Computed values

## uranyl metaborate (space group C2), 2D form, 3-layer
MACE-MPA-0+D3(BJ) (machine-learned potential) results
cleavage energy Ecl: 0.40 J/m²

## LiCrBr4 (space group P2/m), sheet, 3 layers
TASK results
maximum local spin moment: 3.355 Bohr magnetons

## AlCuNiCo (space group F-43m)
LDA results
remark: doubtful: it includes the strain energy of another functional's geometry
formation enthalpy: -0.31 eV/atom

## silica (space group P1), antimony substituting for silicon (Sb_Si) (site 1 of 4), substitution level 1/16
PBEsol results
a-axis length: 5.054 angstrom
b: 7.066 angstrom
unit cell dimension c: 7.083 angstrom
⟨d⟩ from the doped site to its 4 NNs: 1.968 angstrom
relative change in volume per atom: 1.505 %